Simulation summary

1. LaGdCuTiO₆ (space group P1): r2SCAN+U (remark: the magnetic order is undecided) net magnetic moment μ 0.70 μB per atom
2. lithium copper antimonide (Li₂CuSb) (space group Cmcm): r²SCAN net magnetic moment μ 0.00 μB per atom
3. Ir-Bi compound IrBi₂ (space group P2₁/c): r²SCAN net magnetic moment μ 0.00 μB per atom
4. Ge₂Si₂OS₇ (space group I4₁/a): r²SCAN net magnetic moment μ 0.00 μB per atom
5. Al2WO6 (space group P42/mnm): r2SCAN+U net magnetic moment μ 0.00 μB per atom
6. niobium vanadium oxide (Nb₅V₄O₁₂) (space group Pm): r2SCAN+U net magnetic moment μ 0.24 μB per atom
7. BaTiSi₂O₇ (space group P4/mbm): r²SCAN net magnetic moment μ 0.00 μB per atom
8. rubidium silver oxide (Rb₆Ag₃O₂) (space group P-3m1): rev-vdW-DF2 net magnetic moment μ 0.00 μB per atom